Simulation summary

Task: estimate the r²SCAN ΔSCF on r²SCAN+rVV10 geometries result for an F atom (bonded to W) of intact adsorbed WF6 on α-Al2O3 (0001) (hydroxylated, bridging OH: 15.3 nm⁻²) (adsorbate coverage of 0.73 per nm²) (remark: its lab check passed, but had no case like this; a bond of the surface opens; less sure, as electrons probably drifted into a level that the hole pulls down).
Answer: F 1s binding energy (referenced to the vacuum level of the adsorbate-free surface, calibrated to one measured line) 690.00 eV

Q: What does r²SCAN-D4//PBE0-D3(BJ) give for the gas-phase reaction Nb(NtBu)(NEt2)3 + HF → Nb(NtBu)F(NEt2)2 + HNEt2 (remark: not checked against measurements)?
A: The ΔH(298 K) of reaction is -105.2 kJ mol⁻¹.

Q: What does hybrid DFT (HSE06) give for Cr on Si's site in α-quartz SiO2 (P3221) (net spin 3 μB at charge -1 and 4 μB at charge -2, in a metastable form at charge -2) (remark: such barriers missed their lab check, and real ones can be far lower)?
A: The classical e⁻ capture barrier (CCD curve crossing, q_initial = -1) is 0.15 eV and the activation barrier for capture of an electron at charge -1, Marcus model is 0.15 eV.

Task: estimate the DFT (PBEsol) result for diffusion of the Al self-interstitial along the Σ7 (321)[-111] symmetric tilt grain boundary in CsCl-type RuAl (remark: not checked against measurements; a path might leave an antisite behind; may depend on the cell's width).
Answer: Em along [1-45] 2.37 eV

Q: What does scalar-relativistic MP2 give for an isolated neutral Ca–Pb atom pair (lowest state identified, atoms colliding head-on, vs. initial relative kinetic energy) (remark: not checked against measurements)?
A: The r_min(E = 300 eV) is 0.895 Å, the r_min(E = 1000 eV) is 0.646 Å and the r_min(E = 3000 eV) is 0.4542 Å.

Q: What does HSE06//r²SCAN+rVV10 give for anatase TiO2(101) after O-to-Br exchange of 3.4 O atoms/nm² (2 Br per O removed), starting from the clean surface (A = 1.16 nm² per surface cell)?
A: The energy of the highest occupied electronic state in the slab's upper half, with the vacuum level at zero is -7.98 eV and the LUMO energy of the top half of the slab with respect to the vacuum level is -5.71 eV.

Task: estimate the a mean-field microkinetic model on rev-vdW-DF2 (worse than guessing on published processes) result for Mo growth on Mo(110) by thermal ALD, half-cycle A: Mo(CH2CHCHCH2)3, half-cycle B: CH3CH2OH (doses: 10 Pa for 2 s then 100 Pa for 10 s, with 5 s purges) (remark: this model missed its lab check; the precursor already loosens a ligand as it lands; the model has no sink for the precursor's carbon, so any that stays limits growth; no growth of Mo, with solid MoC favoured; that may be false, as this functional puts deposition too far uphill; not yet steady).
Answer: net growth per cycle (GPC) of Mo at 100 °C 0.00 atoms/nm²

Q: What does r²SCAN+rVV10 give for polar Pca2₁ ZrO2 containing Sc on 6.25% of cation sites together with compensating O-site vacancies on 1.56% of O sites ((111)-oriented film at -2% biaxial strain, single Zr30Sc2O63 special quasirandom structure, lowest unconstrained polarization-switching path found for 32 formula units)?
A: The average volume per cation in the transition-state structure is 33.36 Å3 and the calculated Eg (at the transition state) is 4.18 eV.